## InGaZnO4 quenched into the amorphous state at 3 K ps⁻¹, Ga atom (with a share of the trapped electrons; neighbours O at 1.84, 1.87 and 1.89 Å; nearest metal In at 2.82 Å; 1.68 Å from the defect) at an O vacancy (charge 0; the missing O was bonded to 1 In and 2 Ga; nearest metals Ga at 1.7 Å, In at 1.9 Å, Ga at 2.4 Å, In at 3.3 Å and Ga at 3.4 Å)
r2SCAN results
remark: such values missed their lab check; a learned potential made the glass; the sign means little, as η is near 1
C_Q(⁷¹Ga): 10.9 MHz
EFG tensor asymmetry: 0.90